* amorphous HfO2 with 6.7 OH per nm², reaction [C6H6N]* + HfCp(NMe2)3 → NMe2* + [C6H6N]Hf(C5H5)(NMe2)2 (HfCp(NMe2)3 = (cyclopentadienyl)tris(dimethylamido)hafnium) at a full inhibitor layer of aniline (bound by aniline + OH* → C6H6N* + H2O; 4.2 per nm²), 1.19 nm² cell: ωB97M-V//r2SCAN+rVV10 (remark: not checked against measurements; from a constrained structure, not a true saddle; one patch of a glass that a learned potential made) transition-state energy relative to the separated reactants 2.62 eV, activation barrier relative to the adsorbed state 3.47 eV
* bare TiN(100), reaction Ru(EtCp)(dmpd) → Ru(EtCp)* + dmpd* (Ru(EtCp)(dmpd) = (2,4-dimethylpentadienyl)(ethylcyclopentadienyl)ruthenium) at a full inhibitor layer of acetylacetone (enol) (bound by Hacac → C5H7O2* + ½ H2; 3.4 per nm²), 1.78 nm² cell: optB88-vdW//r2SCAN+rVV10 (remark: not checked against measurements; a surface atom is drawn up, over an unknown barrier; from a constrained structure, not a true saddle; its electronic state is in doubt) transition-state energy relative to the separated reactants 6.17 eV, activation barrier relative to the adsorbed state 6.92 eV, change in transition-state energy on inhibition, inhibited minus uninhibited, most favourable site on each surface 6.18 eV
* amorphous SiO$_2$ surface with an OH density of 4.1 nm⁻², reaction O-H* + HfCl4 → O-HfCl3* + HCl at a full inhibitor layer of butyltrihydroxysilane (bound by Si(nBu)(OH)3 + H* → SiC4H11O2* + H2O; 2.8 per nm²), 1.45 nm² cell: r2SCAN+rVV10 (remark: not checked against measurements; one patch of a glass that a learned potential made; the slab has a lower form) transition-state energy relative to the separated reactants -0.36 eV, activation barrier relative to the adsorbed state 1.28 eV, change in transition-state energy on inhibition, inhibited minus uninhibited, most favourable site on each surface 0.37 eV, adsorbed-product state energy with respect to the isolated reactants -0.48 eV, reaction energy from the separated reactants to the separated products -0.24 eV
* amorphous Si$_3$N$_4$ surface with 4.3 NH$_2$ nm⁻² and 4.3 NH nm⁻², reaction N-H* + HfCl4 → N-HfCl3* + HCl at a full inhibitor layer of butanoic acid (bound by nPrCOOH + NH2* → C4H7O2* + NH3; 4.3 per nm²), less one molecule per cell,, 1.16 nm² cell: HSE06-D3(BJ)//r2SCAN+rVV10 (remark: not checked against measurements; its edge-sharing tetrahedra may be unusually reactive; one patch of a glass that a learned potential made; the slab has a lower form) transition-state energy relative to the separated reactants 0.11 eV, activation barrier relative to the adsorbed state 1.71 eV, change in transition-state energy on inhibition, inhibited minus uninhibited, most favourable site on each surface 1.61 eV, adsorbed-product state energy with respect to the isolated reactants -0.52 eV, reaction energy from the separated reactants to the separated products -0.41 eV
* amorphous Al$_2$O$_3$ surface with an OH density of 7.2 nm⁻², reaction O-H* + GeH4 → O-GeH3* + H2, 1.11 nm² cell: HSE06-D3(BJ)//r2SCAN+rVV10 (remark: r2SCAN+rVV10 missed its lab check on barriers; a higher saddle may lie on the way; a lower path may exist; one patch of a glass that a learned potential made; other bonds change too; the slab has a lower form) transition-state energy relative to the separated reactants 1.21 eV
* clean W(110) surface, reaction Ru(tmm)(CO)3 → Ru(tmm)(CO)3* (between the inhibitors; Ru(tmm)(CO)3 = tricarbonyl(trimethylenemethane)ruthenium) at a full inhibitor layer of (dimethylamino)trimethylsilane (bound by SiMe3(NMe2) → SiC5H14N* + ½ H2; 2.0 per nm²), 1.48 nm² cell: optB88-vdW//r2SCAN+rVV10 (remark: not checked against measurements; the top may be a constrained point on the way into the layer) transition-state energy relative to the separated reactants 1.20 eV, activation barrier relative to the adsorbed state 1.72 eV
* amorphous SiOCN with 11 at.% H (Si$_{40}$O$_{40}$N$_{18}$C$_{10}$H$_{14}$ model), reaction Si-C + NH3 → Si-NH2 + H-C of one molecule with one Si-C bond, lowest found in a search over such bonds: PBE0-D3(BJ) on r2SCAN+rVV10 geometries (remark: barely checked against measurements; the glass is a bond-switching model; probably about 0.2 eV too low, to judge by coupled cluster on molecules) energy of the activated complex relative to the free gas and the bare glass 0.14 eV
* bare Ru(0001), reaction Ru(EtCp)2 → C14H17Ru* + H* (by C-H scission; Ru(EtCp)2 = bis(ethylcyclopentadienyl)ruthenium) at a full inhibitor layer of trichloro(propyl)silane (bound by Si(nPr)Cl3 → SiC3H7Cl* + 2 Cl*; 1.3 per nm²), less one molecule per cell,, 1.57 nm² cell: rev-vdW-DF2//r2SCAN+rVV10 (remark: not checked against measurements) transition-state energy relative to the separated reactants -2.00 eV, activation barrier relative to the adsorbed state 0.38 eV, change in transition-state energy on inhibition, inhibited minus uninhibited, most favourable site on each surface -0.17 eV, adsorbed-product state energy with respect to the isolated reactants -2.70 eV
* clean Cu(111) surface, reaction [C12H28NSi]* + Hf(NMe2)4 → NMe2* + [C12H28NSi]Hf(NMe2)3* (Hf(NMe2)4 = tetrakis(dimethylamido)hafnium) at a full inhibitor layer of (dimethylamino)dimethyl(octyl)silane (bound by SiMe2(nOct)(NMe2) → SiC12H28N* + ½ H2; 1.3 per nm²), 1.48 nm² cell: rev-vdW-DF2//r2SCAN+rVV10 (remark: not checked against measurements; an unconfirmed saddle) transition-state energy relative to the separated reactants 1.25 eV, activation barrier relative to the adsorbed state 1.93 eV
* clean Mo(110) surface, reaction MoO2Cl2 → MoO2Cl* + Cl* at a full inhibitor layer of hexamethyldisilazane (bound by SiMe3(NHSiMe3) → SiC3H10N* + SiC3H9*; 1.3 per nm²), 1.54 nm² cell: rev-vdW-DF2//r2SCAN+rVV10 (remark: not checked against measurements; an unconfirmed saddle; the inhibitors move aside, over an unknown barrier) transition-state energy relative to the separated reactants -3.41 eV
* clean Co(0001) surface, reaction Hf(NO3)4 → HfN4O12* (with its ring open), 0.84 nm² cell: optB88-vdW//r2SCAN+rVV10 (remark: r2SCAN+rVV10 missed its lab check on barriers; a lower path may exist) transition-state energy relative to the separated reactants -2.34 eV